tetragonal Al7Cu16In8S32Tc (P-4) was studied in r2SCANh, where its E_form equals -0.80 eV per atom.
triclinic HInO5Te (P-1) was studied in DFT-r2SCAN, where its E_form equals -1.18 eV per atom.
Within DFT-r2SCAN, trigonal O2STh2 (P-3m1) is found to have an E_form of -3.29 eV per atom.
Within r2SCAN+rVV10, orthorhombic ordered Pd2In0.5Al0.5 (Pmc2_1) is found to have an E_form of -0.68 eV per atom.
monoclinic MnNi31O32 (P2/m) was studied in r2SCAN+U, where its E_form equals -1.25 eV per atom.
As measured, Al2Te3 (phase not stated) has a formation enthalpy of -319 kJ/mol, or -0.6612 eV/atom. Within DFT-r2SCAN, monoclinic dialuminum tritelluride (Cc) is found to have an E_form of -0.54 eV per atom.
Within DFT-r2SCAN, tetragonal Be4Cu3Rh (P4/mmm) is found to have an E_form of -0.26 eV per atom.
Pd4SbTe6I (P3m1) was studied in r2SCAN+rVV10, where its E_form equals -0.33 eV per atom.
Within DFT-r2SCAN, orthorhombic N12Nb2Re5W (Amm2) is found to have an E_form of -0.38 eV per atom.
Within r2SCAN+rVV10, monoclinic Ag2Cl4HfI2 (P2/c) is found to have an E_form of -1.32 eV per atom.
Within r2SCAN+rVV10, monoclinic Br4NbORb (C2) is found to have an E_form of -1.71 eV per atom.
Within DFT-HSE06, cubic Ho2O7V2 (Fd-3m) is found to have an E_form of -3.17 eV per atom.